Crystal & Method & Remark & Result \\
\hline
Sn deposited on N-terminated diamond(100) & r²SCAN with HSE06 band edges & this method failed its lab check & Schottky barrier Φn 3.36 eV; Schottky barrier Φp 1.94 eV \\
Ba₄Ta₂O₉(0001) covered by Ge₄As₂Te₇(0001) & r²SCAN+rVV10 with HSE06 band edges & - & valence band offset of Ge₄As₂Te₇ with respect to Ba₄Ta₂O₉ 0.54 eV \\